Computed values

formula  space group  method  result
SrNiCuAl5  Imm2  r2SCAN  stiffness coefficient c11 170 GPa; stiffness coefficient c12 54.0 GPa; stiffness coefficient c13 30.8 GPa; stiffness coefficient c22 173 GPa; stiffness coefficient c23 47.2 GPa; stiffness coefficient c33 150 GPa
Sc5Co2PdIn2  P4/mbm  r2SCAN  3d-projected electron count per Sc site in the occupied bands 1.9; DOS-weighted average of E − E_F over occupied Sc 3d states -1.87 eV; 3d-projected electron count per Co site in the occupied bands 8.0; DOS-weighted average of E − E_F over occupied Co 3d states -1.82 eV; 4d-projected electron count per Pd site in the occupied bands 9.3; DOS-weighted average of E − E_F over occupied Pd 4d states -3.69 eV